DFT results

In the lab, unstrained ZnAl2O4 (gahnite, Fd-3m) shows a refractive index of 1.8 (at 589 nm, approximate value). Calculations on gahnite (zinc aluminate) (+3.6% equibiaxial strain in (111), other strain components zero) with G0W0+BSE yield an index of refraction n at a wavelength of 589 nm accounting for electron-hole attraction of 1.818.
When Mg2SiO4 (forsterite, Pnma) is measured, the refractive index is 1.63 (at 589 nm, single listed value). Calculations on magnesium orthosilicate (P-3m1) with HSE06 yield a lowest photon energy hν with α ≥ 10 μm⁻¹ of 7.705 eV, a R(589 nm) of 5.399 %, a RI at 589 nm of 1.605, an extinction coefficient k at 589 nm of 0.000, a RI at 193 nm of 1.764 and an extinction coefficient k at 193 nm of 0.000.